Calculated properties

## trigonal Br2InK (P-3m1), neutral antisite In on the K sublattice, 36 atoms per supercell, pure elements as reference
PET-OMat-S (machine-learned potential) results
E_form: 2.1 eV

## InAl3O6 (R3), neutral Al vacancy (site 1 of 3), 40-atom cell, from the pure elements
PET-OMat-S+D3(BJ) (machine-learned potential) results
E_form: 11.6 eV

## monoclinic Al3AsPSb (Cm), neutral Sb vacancy, 36 atoms per supercell, pure elements as reference
DFT-PBE results
remark: doubtful: it includes the strain energy of another functional's geometry
E_form: 2.9 eV

## CaF2 (Fm-3m), neutral H interstitial, 24-atom cell, Ca-rich
r2SCAN+D3(BJ)-ATM results
E_form: 2.5 eV

## orthorhombic ordered Ga0.75Al0.25As (Pmm2), neutral antisite As on the Ga sublattice (site 1 of 2), 32 atoms per supercell, pure elements as reference
DFT-PBEsol results
E_form: 2.0 eV

## TiTa3Al2C2 (P3m1), neutral Ta vacancy (site 2 of 3), 32-atom cell, from the pure elements
DFT-PBEsol results
remark: doubtful
E_form: 3.9 eV

## tetragonal IrLaSi3 (I4mm), neutral antisite Ir on the La sublattice, 25 atoms per supercell, pure elements as reference
PET-OMat-S (machine-learned potential) results
E_form: 4.4 eV

## rhombohedral C2NbY (R-3m), neutral Y vacancy, 28 atoms per supercell, pure elements as reference
DFT-PBE results
E_form: 6.5 eV